| compound | space group | case | theory | work function Φ [eV] |
|---|---|---|---|---|
| Zr3NiN | Cmcm | (130) surface, spin-paired calculation | r2SCAN | 3.70 |
| Ni2Rh3 | C2/m | (110) surface | r2SCAN | 4.69 |